Calculated properties

| Crystal | Symmetry | Functional | Density ρ [g/cm³] | Energy above the lowest-energy combination of other phases [meV/atom] | Electronic DOS g(E_F) [per eV per atom] |
|---|---|---|---|---|---|
| Zr3O | R-3m | DFT (PBEsol) | 6.84 | 60 | 0.72 |